Computed values

At the PBEsol+DMFT level, the (100) facet of Co5Pd2 [C2/m] (film 8.4 angstroms in thickness) shows a calculated band gap of 0.00 eV.
According to HSE06+D3(BJ), a two-dimensional crystal of TiSTe [P2/m] (2 monolayers) has a calculated band gap of 0.00 eV.
At the HSE level, cotunnite PbCl2 shows a calculated band gap of 4.14 eV. Experimentally, it has a band gap of 4.88 eV (orthorhombic, 298 K).
According to vdW-DF2, K3F2Br [Immm] has a calculated band gap of 4.18 eV.
According to HSEsol, Pd4Ag3Ga [I4/mmm] has a calculated band gap of 0.00 eV.
According to TM, the (001) surface of YScO3 [Pnma] (10.8 Å film) has a calculated band gap of 3.35 eV. When YScO3 (phase not stated) is measured, the band gap is 5.8 eV (film, co-sputtered on Ge).
According to HSE, the (11-20) facet of Ge5SSe3Te [R3m] (film 5.9 angstroms in thickness) has a calculated band gap of 1.27 eV.
According to HISS, GaAl2As3 [Pmn21] has a calculated band gap of 2.28 eV.